Computed values

CdZn5S4Te2 (space group R3) by DFT-LDA → formation enthalpy -0.7 eV atom⁻¹
As4B2In3N (space group Imm2, #44) by TM (remark: doubtful: it includes the strain energy of another functional's geometry) → formation enthalpy 0.3 eV atom⁻¹